Simulation summary

Q: What does ωB97M-V//ωB97X-D3(BJ) give for the gas-phase dissociation Se(OEt)2⁺ → Se(OEt) + OEt⁺ (rearranged) (remark: not checked against measurements)?
A: The dissociation energy at 0 K is 0.60 eV.

Q: What does ωB97M-V//ωB97X-D3(BJ) give for the gas-phase dissociation GeHMeCl⁺ → GeHMe⁺ + Cl (remark: not checked against measurements)?
A: The dissociation energy at 0 K is 4.04 eV.

Q: What does ωB97M-V//ωB97X-D3(BJ) give for the gas-phase dissociation Ru(PhEt)(chd)⁻ → Ru(chd)⁻ + PhEt (PhEt: ethylbenzene, chd: 1,3-cyclohexadiene) (remark: not checked against measurements; the ion is at best metastable)?
A: The dissociation energy at 0 K is 2.25 eV.

Task: estimate the ωB97M-V//ωB97X-D3(BJ) result for the gas-phase dissociation BCl(OtBu)⁺ → BCl⁺ + OtBu (remark: not checked against measurements).
Answer: dissociation energy at 0 K 8.11 eV

Q: What does ωB97M-V//ωB97X-D3(BJ) give for the dissociation of rearranged CrH2⁺ into CrH and H⁺ in the gas phase (remark: not checked against measurements)?
A: The dissociation energy at 0 K is 9.19 eV.

Task: estimate the ωB97M-V//ωB97X-D3(BJ) result for the gas-phase dissociation CCl3I⁺ (in loosely held pieces) → CCl2I + Cl⁺ (remark: not checked against measurements).
Answer: dissociation energy at 0 K 6.60 eV

Task: estimate the ωB97M-V//ωB97X-D3(BJ) result for MnBr(CO)4⁻(g) → Mn(CO)4⁻(g) + Br(g) (remark: not checked against measurements; far from the other functionals; the double hybrid and the other functionals disagree).
Answer: dissociation energy at 0 K 3.67 eV

Task: estimate the ωB97M-V//ωB97X-D3(BJ) result for the gas-phase formation of Br⁻ and NO from the loosely held adduct BrNO⁻ (remark: not checked against measurements).
Answer: dissociation energy at 0 K 0.15 eV

Q: What does ωB97M-V//ωB97X-D3(BJ) give for the reaction RuH(CO)4⁺(g) → RuH(CO)3⁺(g) + CO(g) (remark: not checked against measurements; far from the other functionals)?
A: The dissociation energy at 0 K is 1.69 eV.

Task: estimate the ωB97M-V//ωB97X-D3(BJ) result for the gas-phase dissociation Ru(EtCp)Me(CO)2⁻ → Ru(EtCp)(CO)2⁻ + CH3 (remark: not checked against measurements).
Answer: dissociation energy at 0 K 0.70 eV

Q: What does ωB97M-V//ωB97X-D3(BJ) give for the gas-phase dissociation InMe(hfac)⁺ → InMe + hfac⁺ (rearranged) (hfac: hexafluoroacetylacetonato) (remark: not checked against measurements)?
A: The dissociation energy at 0 K is 6.03 eV.

Task: estimate the ωB97M-V//ωB97X-D3(BJ) result for the gas-phase dissociation Nb(NtBu)H2⁻ → NbH2⁻ + NtBu (remark: not checked against measurements; unsure, as CCSD(T) disagrees).
Answer: dissociation energy at 0 K 5.72 eV

Task: estimate the ωB97M-V//ωB97X-D3(BJ) result for the gas-phase dissociation MoSF3⁻ → MoSF2⁻ + F (remark: not checked against measurements).
Answer: dissociation energy at 0 K 5.06 eV

Q: What does ωB97M-V//ωB97X-D3(BJ) give for the gas-phase dissociation Nb(NtBu)H3⁻ → NbH3 + NtBu⁻ (remark: not checked against measurements; unsure, as CCSD(T) disagrees; a structure keeps a stray imaginary mode)?
A: The dissociation energy at 0 K is 6.60 eV.

Q: What does ωB97M-V//ωB97X-D3(BJ) give for the gas-phase dissociation Sn(OH)(dmamp)⁻ (rearranged) → Sn(dmamp)⁻ (rearranged) + OH (dmamp: 1-dimethylamino-2-methyl-2-propoxo) (remark: not checked against measurements)?
A: The dissociation energy at 0 K is 3.79 eV.

Task: estimate the ωB97M-V//ωB97X-D3(BJ) result for loss of Cl⁺ from gas-phase CrOCl⁺ leaving neutral CrO (remark: not checked against measurements; a ground state's spin is unsure).
Answer: dissociation energy at 0 K 8.05 eV

Q: What does ωB97M-V//ωB97X-D3(BJ) give for the gas-phase dissociation HfCp2F⁻ → HfCp2⁻ + F (remark: not checked against measurements)?
A: The dissociation energy at 0 K is 6.91 eV.

Task: estimate the ωB97M-V//ωB97X-D3(BJ) result for the gas-phase dissociation GaHMeCl⁻ → GaHCl⁻ + CH3 (remark: not checked against measurements).
Answer: dissociation energy at 0 K 1.74 eV

Task: estimate the ωB97M-V//ωB97X-D3(BJ) result for the reaction Bi(NH2)3⁺(g) → Bi(NH2)2⁺(g) + NH2(g) (remark: not checked against measurements).
Answer: dissociation energy at 0 K 0.94 eV

Task: estimate the ωB97M-V//ωB97X-D3(BJ) result for the F⁻ + Al(NH2)2 dissociation channel of isolated AlF(NH2)2⁻ (remark: not checked against measurements; the ion is at best metastable).
Answer: dissociation energy at 0 K 3.34 eV

Task: estimate the ωB97M-V//ωB97X-D3(BJ) result for the gas-phase dissociation TiF4(AsH3)⁺ (in loosely held pieces) → TiF3(AsH3) + F⁺ (remark: not checked against measurements).
Answer: dissociation energy at 0 K 13.33 eV

Task: estimate the ωB97M-V//ωB97X-D3(BJ) result for the dissociation of Te(CF3)⁻ into Te⁻ and CF3 in the gas phase (remark: not checked against measurements).
Answer: dissociation energy at 0 K 2.91 eV

Task: estimate the ωB97M-V//ωB97X-D3(BJ) result for the gas-phase dissociation SiCpMe⁻ (rearranged) → SiMe + Cp⁻ (remark: not checked against measurements).
Answer: dissociation energy at 0 K 1.47 eV

Task: estimate the ωB97M-V//ωB97X-D3(BJ) result for the gas-phase dissociation LaCl2(OMe)⁻ → LaCl2⁻ + OCH3 (remark: not checked against measurements).
Answer: dissociation energy at 0 K 4.67 eV